- Mg3Hg2Se5 in I-4m2: MACE-MPA-0 (machine-learned potential) volume 29 Å³/atom
- Sn3GaIn2Ag2 in C222, no. 21, under biaxial strain of +2% in the (100) plane: PET-OMat-S (machine-learned potential) volume 24 Å³/atom
- InHfTi2N4 in P2/m: CHGNet 0.3.0 (machine-learned potential) volume 11 Å³/atom
- Sc4Sb2BiP in P-3m1, no. 164: HSE06 volume 24 Å³/atom
- CuLi2PS4 in Pc, no. 7: PBEsol volume 19 Å³/atom
- PbMnSr in P4/nmm, no. 129: LDA (remark: not the ground state) volume 26 Å³/atom
- LN-type zinc metastannate, under biaxial strain of +1.5% in the (11-20) plane: PBEsol volume 12 Å³/atom
- CdSr2Sb2 in Cmc2_1, no. 36: PBEsol volume 33 Å³/atom
- Al4SnNi7 in P-3m1, no. 164: SevenNet-l3i5 (machine-learned potential) volume 13 Å³/atom
- Rh7Zn in Fm-3m: r2SCAN volume 14 Å³/atom
- Sc4Ag2AuAl in R-3m: PBEsol volume 19 Å³/atom
- Ga2In2B4AsP7 in P1, no. 1, P1-ordered, unlike-pair fraction 17%: r2SCAN volume 17 Å³/atom
- B2 AlPd, ε_[111] = -0.5%, uniaxial: HSE06 volume 14 Å³/atom
- RhTeBr in P3m1, no. 156: LDA volume 23 Å³/atom
- InNi3Mg4 in P4/mmm, no. 123: PBEsol volume 15 Å³/atom
- Co4FeTi in F-43m, no. 216: r2SCAN (remark: doubtful) volume 12 Å³/atom